At the CCSD(T)//ωB97X-D3(BJ) level, gaseous BF3(PMe3) (name: trifluoro(trimethylphosphine)boron) (remark: not checked against measurements) shows a vertical ionization energy of 10.42 eV and an adiabatic IP (cation fragments into a weakly bound complex) of 8.33 eV.
At the r2SCAN meta-GGA level, I trapped at a vacancy of Ir in IrO2 (P42/mnm) (I next to 6 O) (remark: not checked against measurements; the small cell strains the interstitial, raising its energy) shows a binding energy of interstitial iodine to the vacancy excluding ZPE (positive for attraction) of 8.53 eV and an interstitial I–vacancy binding energy including zero-point energy (positive = attractive) of 8.53 eV.
According to r2SCAN meta-GGA, a freestanding 1.28 nm thick membrane with (100) surface orientation, made of nickel monosilicide (NiSi) (Pnma, no. 62) (20 atomic planes, both sides ending in Si 0.87 Å above the adjacent Ni plane as cut, ordered O overlayer adsorbed on the upper side at 5.4 atoms nm⁻², current in the [010] direction at 300 K) (remark: not checked against measurements) has a width-normalized ballistic conductance of 7.97 G₀/nm, a Sharvin conductance per unit cross section GSh/A of 0.483 ×10¹⁵ S/m², an area-normalized ballistic conductance relative to bulk of 0.852, a conductivity relative to bulk at the same constant relaxation time of 0.604 and a G_bal/G_bal,clean along the same crystal direction of 0.935.
At the r2SCAN+rVV10 on rev-vdW-DF2 geometries level, an ordered monolayer of the carboxylic acid C13H26O2 (R-COOH → RCOO* + ½ H2, R = dodecyl) on clean Al(111) (molecules packed at 3.63 per nm², 1 to a cell) (remark: this kind of calculation missed its lab check; such changes were mostly too negative; a thicker slab binds a little more weakly) shows a work function change upon coating of -1.62 eV.